First-principles data

[PBEsol] BaMoS4 in I41/a, +0.8% biaxial strain in the (001) plane: calculated band-gap energy = 0.95 eV
[HSE12s] cubic PdAl2 in Fm-3m, #225, -0.5% isotropic strain within the (110) plane: near-Fermi-level density of states (DOS, window half-width ≈ 0.2 eV) = 0.328 states/eV per atom, mean carrier speed at the Fermi energy = 12.42 10⁵ m/s, energy difference ΔE with respect to the unstrained lattice = 0.526 meV/atom, mean biaxial stress (tension positive) = -1.014 GPa